r2SCAN+rVV10 gives the reaction Si-Si + HBr → Si-Br + H-Si of one molecule with one Si-Si bond in hydrogenated amorphous silicon, with 10% H (modelled as H12Si108) (at one 2.29 Å bond picked as typical, with the attacked Si bonded to 1 H and 3 Si, and the leaving Si to 4 Si at angles of 103°, 113° and 123° to the bond, in the product) (remark: a learned potential made the glass; other bonds change too; the attacked bond doesn't fully break) a distance from the attacked Si to the leaving Si of 2.29 Å, a distance from the attacked Si to the molecule's Br of 2.57 Å, a distance from the molecule's Br to the transferred H of 3.11 Å and a distance from the leaving Si to the transferred H of 1.65 Å.
HSE06 + transition-state theory with a kT/h prefactor gives an O vacancy near the interface of monoclinic HfO2 with its (001) face on amorphous SiO2 (6.0 Å into the amorphous SiO2 from interface 1, total charge 0, reaction: Si-Si + HCl → Si-Cl + H-Si) (remark: one path at one site in one model; not checked against measurements) a log10 of the zero-point-corrected reverse rate per second (at 125 °C) of -10.4 and a log10 of the zero-point-corrected reverse rate per second (at 400 °C) of -0.7.
rev-vdW-DF2 gives the reaction HI* → H* + I* on Ru(0001) precovered with 3.1 Me-amd per nm² (1.59 nm² cell, Me-amd: N,N'-dimethylacetamidinate) (remark: this method missed its lab check on clean surfaces' barriers; the saddle is mainly another motion than the bond's breaking) an activation barrier from the adsorbed reactant of 0.22 eV and a reverse activation barrier from the separately adsorbed products of 2.58 eV.
r2SCAN on HSE06 geometries gives a Cu dopant on a B site in cubic BN (charge 0, spin 1, about C2v symmetry, nucleus: Cu with 4 N at 1.79 to 1.82 Å, part of the defect and with the most spin) (remark: transition-metal guests' couplings missed their lab check; the orbital term is left out, and may be large) an axial ⁶³Cu hyperfine coupling b (A∥ = a + 2b) of 47.4 MHz.
HSE06 on r2SCAN geometries gives an In atom (bonded to 5 O; 3.51 Å from the defect) at an O vacancy (charge +2; the missing O was bonded to 2 In and 1 Ga; nearest metals Ga at 2.1 Å, In at 2.2 Å, In at 2.3 Å, In at 3.2 Å and Zn at 3.3 Å) in a-In–Ga–Zn–O with cation ratio In:Ga:Zn = 3:1:1 (remark: such values missed their lab check, which had only other elements; a learned potential made the glass; includes a lasting rearrangement of the glass) a quadrupole coupling C_Q of ¹¹⁵In of -271 MHz.
RPBE//rev-vdW-DF2 predicts that the reaction Si2Cl6* → SiCl2SiCl3* + Cl* on Ni-terminated δ-Ni2Si(100) (axes b < a < c) precovered with 3.8 Cl per nm² (surface cell area 1.05 nm²) (remark: the layer rearranges into a higher form than its reference, and a lower one may exist; DFT didn't follow the whole path; the clean surface's value is doubtful) has an energy of the transition state less that on the clean surface, both relative to the gas of 0.63 eV.
r2SCAN ΔSCF predicts that an In atom (neighbours O at 2.06, 2.07, 2.16 and 2.21 Å; H at 1.84 Å; nearest metal In at 3.24 Å; 1.84 Å from the defect) at an O vacancy holding two H (charge 0; as one H on metal and a hydroxyl; the missing O was bonded to 3 In; nearest metals In at 2.0 Å, In at 2.2 Å, In at 2.3 Å, Zn at 3.0 Å and In at 3.2 Å) in glassy InGaZnO4 (remark: not checked against measurements; a learned potential made the glass; includes a lasting rearrangement of the glass) has a core-level In 3d binding-energy shift (relative to its element's mean in the defect-free film) of 0.00 eV.
rev-vdW-DF2 predicts that HCOO adsorbed on the (211) face of iridium with an existing adlayer of 1.6 acac/nm² (1.82 nm² cell, acac: acetylacetonate) (remark: this method missed its lab check on clean surfaces; the layer rearranges into a lower form than its reference; the search may have missed a lower arrangement of the layer) has a formation energy (against H2O(g), CH4(g) and H2(g)) of 0.46 eV.
PBEsol on r2SCAN geometries gives vacancy-assisted In migration in Ti2N (P4_2/mnm, no. 136) (replacing titanium, with a titanium-site vacancy as its partner) (remark: not checked against measurements; activation energies built on it missed their lab check) a migration barrier (along [001]) of 2.43 eV, a upper bound on the migration barrier (in all three dimensions) of 3.04 eV and a top of the highest hop in which the guest moves (above the lowest guest-vacancy pair) of 0.67 eV.
HSE06//r2SCAN+rVV10 predicts that the removal of one surface atom as CO2(g) on diamond(111), with one H on each top C atom, after adsorbing 9.1 O per nm² (0.88 nm² cell) (remark: not checked against measurements; an upper bound) has a removal energy (at the easiest site found, with any ligands taken from the surface) of 4.02 eV.
HSE06 on r2SCAN+rVV10 geometries predicts that α-In2Se3-type monolayer Ga2S2Se (S-Ga-S-Ga-Se, bottom to top) (initialized polar with the tetrahedrally coordinated metal underneath the octahedrally coordinated one, then relaxed) (remark: not checked against measurements) has a calculated band gap of 1.85 eV.
r2SCAN+rVV10 predicts that a vacuum-separated HfO2 (010) slab containing 6 cation planes and constructed from the non-centrosymmetric orthorhombic structure (space group Pca2_1) (2×1 surface cell, polar axis c, bare, 2 Y on the Hf sublattice and 1 O vacancy per 53 Å² cell, defects in the middle layers) (remark: not checked against measurements; includes the doped film's leaving its phase; the k-mesh can miss a band edge) has an ionisation energy (face with the higher vacuum level before doping) of 7.85 eV, an ionisation energy (face with the lower vacuum level before doping) of 8.20 eV, an electron affinity (face with the higher vacuum level before doping) of 3.91 eV, an electron affinity (face with the lower vacuum level before doping) of 4.26 eV and a calculated band gap (counting any surface states) of 3.94 eV.
LAK ΔSCF on r2SCAN geometries predicts that an O atom (neighbours Ga at 1.88 Å (which has 4 O), Ga at 1.90 Å (5 O), Ga at 1.91 Å (4 O); 2.16 Å from the defect) at an O vacancy (charge +2; the missing O was bonded to 2 Ga and 1 Zn; nearest metals Ga at 2.1 Å, Ga at 2.5 Å, Zn at 2.6 Å, Ga at 2.9 Å and Ga at 3.3 Å) in amorphous ternary oxide containing gallium and zinc in a mole ratio of 5 to 1 (remark: not checked against measurements; a learned potential made the glass; includes a lasting rearrangement of the glass; without the cell's charged background, about 0.2 eV higher per unit of positive charge) has a core-level O 1s binding-energy shift (relative to its element's mean in the defect-free film) of 0.91 eV.
RPBE//rev-vdW-DF2 gives the reaction SiH3CH3* → CH3* + SiH3* on Si-terminated MnP-type RhSi(011) (axes b < a < c) precovered with 4.4 PF3 per nm² (1.58 nm² cell) (remark: only an estimate, as no saddle converged; it binds differently on the clean surface) an energy of the transition state less that on the clean surface, both relative to the gas of 1.10 eV.
B3LYP-D4/C-PCM predicts that the second transition state in the aqueous cleavage of the Si-O bond of Si(GeH3)3-OH (a cluster model of SiGe) by OH⁻ (3 further explicit waters, etchant at 1 mol/L, associative path; at this point: Si-O breaks and H transfer) has a Si-O distance (bond to the leaving group) of 2.556 Å and a magnitude of the imaginary frequency of 89 cm-1.
LAK on r2SCAN geometries predicts that an O atom (bonded to 3 Ga; 3.32 Å from the defect) at interstitial H (charge +1; as a hydroxyl; nearest metals Ga at 2.3 Å, Ga at 2.5 Å, Ga at 2.6 Å, Ga at 2.7 Å and Ga at 2.9 Å) in amorphous ternary oxide containing indium and gallium in a mole ratio of 1 to 5 (remark: such values missed their lab check; a learned potential made the glass) has a quadrupole coupling C_Q of ¹⁷O of 4.64 MHz.
B3LYP-D4/C-PCM gives the intermediate in the aqueous cleavage of the Si-O bond of Si(CH3)2-O in the ring Si(CH3)2O(SiH2O)3 (a cluster model of a low-k organosilicate) by HF (3 further explicit waters, etchant at 1 mol/L, associative path; at this point: adduct) a Si-O distance (bond to the leaving group) of 1.736 Å, a Si-F distance (new bond) of 1.866 Å and an angle between the new bond and the bond to the leaving group of 85 degrees.
RPBE predicts that O diffusion along the coincidence interface of Cu(111) with O-terminated α-quartz SiO2(0001) (matched at 4:1 surface cells, rotated by 0°, SiO2 strained by 2.8% and 2.8%) (remark: the same calculation in r2SCAN missed its lab check; an idealized interface; may depend on the cell's width) has a migration barrier of the interstitial O (along [1-21]) of 0.89 eV.
optB86b-vdW on r2SCAN geometries gives dissolved Sb in NbSi2 (P6222) (rich limits set by the pure elements or spontaneous vacancies, ignoring other compounds) (remark: not checked against measurements) an equilibrium activation energy of diffusion as an interstitial, from its most stable site (Nb-rich) of 6.07 eV and an equilibrium activation energy of diffusion as an interstitial, from its most stable site (Si-rich) of 5.27 eV.
ωB97M-V/C-PCM//B3LYP-D4 gives the H3PO4-aided Si-O hydrolysis step in aqueous etching of Hf silicate (cluster model Si(OH)3-OHf(OH)3) (3 additional explicit H₂O, etchant at 1 mol L⁻¹, associative reaction path) (remark: this method missed its lab check; in ωB97M-V/SMD it lies below a neighboring minimum, so is no barrier from that side; includes the metal's uptake of water; the metal may hold too few waters; forms with a further bridge, which can be much lower, were left out) a Gibbs energy of the first transition state relative to the separated reactants (Si-O forms and 2 H transfers, 25 °C) of -17.3 kJ/mol and a Gibbs energy of the second transition state relative to the separated reactants (Si-O breaks, 25 °C) of -11.9 kJ/mol.
HSE06-D3(BJ) gives the band of the C-H stretch of CH3 bonded to N (the 5th highest in wavenumber of 6 such; one mode per cell) at the reacting site after the step Hf(NMe2)4 → Hf(NMe2)3* + NMe2* on bare AlN(10-10) (0.9 nm² cell) (remark: not checked against measurements; this method's intensities are noisy here, and weak ones by twofold or more; the product may have lower forms) an infrared intensity (per cell, field normal to the surface) of 0.8 km/mol.
transition-state theory on HSE06-D3(BJ)//r2SCAN+rVV10 with a ωB97M-V cluster correction predicts that the reaction O-Si(SiCl3)Cl(OH)* + H2O → O-Si(SiCl3)(OH)2* + HCl (co-reactant's ligand exchange; following O-H* + Si2Cl6 → O-Si(SiCl3)Cl2* + HCl and then O-Si(SiCl3)Cl2* + H2O → O-Si(SiCl3)Cl(OH)* + HCl; the grafted Si is bonded to one O of the surface; SiCl3 = trichlorosilyl) on (101) face of α-cristobalite (SiO2) bearing 4.9 single silanols (≡Si–OH) per square nanometre (1.63 nm² supercell) (remark: r2SCAN+rVV10 missed its lab check on barriers; a higher saddle may lie on the way; a lower path may exist) has a log10 of the rate of crossing the barrier in s⁻¹ (from the gas at 1 Torr, per free site, 100 °C) of -6.7, a log10 of the rate of crossing the barrier in s⁻¹ (from the gas at 1 Torr, per free site, 200 °C) of -5.1, a log10 of the rate of crossing the barrier in s⁻¹ (from the gas at 1 Torr, per free site, 300 °C) of -4.1, a log10 of the rate of crossing the barrier in s⁻¹ (from the gas at 1 Torr, per free site, 400 °C) of -3.4, a log10 of the rate constant of crossing the barrier in s⁻¹ (from the adsorbed state, 100 °C) of -5.2 and a log10 of the rate constant of crossing the barrier in s⁻¹ (from the adsorbed state, 200 °C) of -1.7.
ωB97M-V/SMD//B3LYP-D4 predicts that the aqueous cleavage of the Si-O bond of SiF3-OSi(OH)3 (a cluster model of SiO2) by OH⁻ (4 further explicit waters, etchant at 1 mol/L, associative path) (remark: this method missed its lab check) has a Gibbs energy of the fourth transition state relative to the separated reactants (Si-O breaks and 2 H transfers, 25 °C) of -25.0 kJ/mol and a Gibbs energy of the product complex relative to the separated reactants (25 °C) of -79.7 kJ/mol.
r2SCAN molecular dynamics predicts that the recoil ejection of AlF from the surface of reconstructed OH-terminated amorphous Al2O3 surface after OH-to-F exchange at 5.4 nm⁻² (outward kick normal to the surface on all of AlF including shared ligands, 3 Al-O and 1 F-Al bonds to the surface, Al 2.24 Å below the highest atom, A = 1.11 nm², T = 0 K) (remark: not checked against measurements; a learned potential made the glass) has an outward kinetic energy left to the AlFO once it has escaped (estimated after a recoil of 21.57 eV) of 0.28 eV.